Computed values

r²SCAN predicts that Ca₄SiN₄ in P2₁/c has a shear modulus of 49 GPa and a Young's modulus of 126 GPa.
r2SCAN+rVV10 predicts that SbTe₂F₆ in P-1 has a shear modulus of 6 GPa and a Young's modulus of 16 GPa.
r²SCAN gives SrMg₆Ga₂ in P4/mmm a shear modulus of 27 GPa and a Young's modulus of 67 GPa.
r²SCAN gives Y₇RhPd₄₀Sn₈ in I4/mmm a shear modulus of 49 GPa and a Young's modulus of 131 GPa.
r²SCAN gives Ti₄NiAl₁₁ in P4mm a shear modulus of 89 GPa and a Young's modulus of 215 GPa.
r²SCAN gives Pd₄SnAs in Pnma a shear modulus of 36 GPa and a Young's modulus of 101 GPa.
r²SCAN gives LaMg₃Ag₂ in P6/mmm a shear modulus of 20 GPa and a Young's modulus of 54 GPa.
r²SCAN predicts that MgScCrS₄ in Imma has a shear modulus of 31 GPa and a Young's modulus of 82 GPa.
r2SCAN+U gives K3Ni2O4 in Cmcm a shear modulus of 21 GPa and a Young's modulus of 54 GPa.
r²SCAN predicts that Fe₂Pt₃Al in P4/mmm has a shear modulus of 96 GPa and a Young's modulus of 251 GPa.
r²SCAN predicts that CaAgP in P6₃/mmc has a shear modulus of 38 GPa and a Young's modulus of 95 GPa.
r2SCAN+U+rVV10 gives Na₂Mn(SO₄)₂ in C2/c a shear modulus of 29 GPa and a Young's modulus of 73 GPa.
r2SCAN+rVV10 predicts that CaZn(CO3)2 in R-3 has a shear modulus of 43 GPa and a Young's modulus of 114 GPa.
r²SCAN gives Mn₆ZnGaN₂ in P4/mmm a shear modulus of 69 GPa and a Young's modulus of 171 GPa.
r²SCAN predicts that Ti₂FeRu₄RhB₂ in P2/m has a shear modulus of 138 GPa and a Young's modulus of 352 GPa.
r²SCAN gives Sc₆Se₅S in C2/m a shear modulus of 51 GPa and a Young's modulus of 128 GPa.
r²SCAN predicts that ScNi2Ga in Fm-3m has a shear modulus of 57 GPa and a Young's modulus of 151 GPa.
r2SCAN+rVV10 gives Na₂Sn₂Se₃ in P2₁/c a shear modulus of 11 GPa and a Young's modulus of 30 GPa.
r²SCAN gives Hf₂Ti₃Ge₄ in Pnma a shear modulus of 95 GPa and a Young's modulus of 234 GPa.
r²SCAN gives Ho2NiSi3 in Fmmm a shear modulus of 82 GPa and a Young's modulus of 198 GPa.
r2SCAN+U predicts that Pb2CoWO6 in C2/m has a shear modulus of 44 GPa and a Young's modulus of 121 GPa.
r²SCAN gives Mn₆Si₂B in P-62m a shear modulus of 104 GPa and a Young's modulus of 247 GPa.
r²SCAN gives CaNi₅As₂ in Immm a shear modulus of 58 GPa and a Young's modulus of 152 GPa.
PBEsol gives CaLa₂Bi₂ in P4/mbm a shear modulus of 32 GPa and a Young's modulus of 78 GPa.
r²SCAN predicts that NaLa2IrO6 in P21/c has a shear modulus of 50 GPa and a Young's modulus of 132 GPa.
r²SCAN predicts that Ti6PtAu in Pm-3 has a shear modulus of 74 GPa and a Young's modulus of 191 GPa.
r²SCAN gives Nd₅Bi₃ in P6₃/mcm a shear modulus of 30 GPa and a Young's modulus of 77 GPa.
PBEsol predicts that Ni₇PdSi₈ in P-1 has a shear modulus of 82 GPa and a Young's modulus of 213 GPa.
r²SCAN predicts that Y5Ir2 in C2/c has a shear modulus of 24 GPa and a Young's modulus of 64 GPa.
r2SCAN+U predicts that Ba₂GdCu₂CoO₇ in Pmmm has a shear modulus of 62 GPa and a Young's modulus of 159 GPa.
r2SCAN+rVV10 predicts that BaTl₈ in I4/mmm has a shear modulus of 11 GPa and a Young's modulus of 29 GPa.
r2SCAN+rVV10 gives Cu₂MnSnTe₄ in I-42m a shear modulus of 19 GPa and a Young's modulus of 52 GPa.